Simulation summary

Calculations on CsHg2Te4Tl in I222 with mTASK yield a median photon energy hν for optical transitions of 4.389 eV. With HSE06+D3(BJ), we obtain for BiO4S8Sb7 in I4mm a median photon energy hν for optical transitions of 2.202 eV. Calculations on Ge3AsO4F3 in R3 with r2SCAN+rVV10 yield a median photon energy hν for optical transitions of 7.633 eV. With HSE06, we obtain for Ag3FrS2 in P-3m1 a median photon energy hν for optical transitions of 6.228 eV. With HSE06, we obtain for GeO3Sn in R-3 a median photon energy hν for optical transitions of 8.181 eV. Calculations on Ca6FNSn2 in Fm-3m with GGA-PBEsol yield a median photon energy hν for optical transitions of 1.914 eV. Calculations on AlAsGa5N5 in P3 with r²SCAN yield a median photon energy hν for optical transitions of 6.663 eV. Calculations on Pb5S3SnTe3 in Cm with GGA-PBEsol yield a median photon energy hν for optical transitions of 2.087 eV. With HSE06+BSE, we obtain for Ag2AlBS4 in C2 a median photon energy hν for optical transitions of 6.040 eV. With r2SCAN+rVV10, we obtain for As3Fe2Ge7P5Si in P1 a median photon energy hν for optical transitions of 3.580 eV. Calculations on As3B4P in P-43m with GW (G₀W₀@HSE06) yield a median photon energy hν for optical transitions of 6.857 eV. Calculations on C substituting for Ge in Ge3Si3N8 in P-6 (1 in 6) with r²SCAN yield a median photon energy hν for optical transitions of 9.868 eV.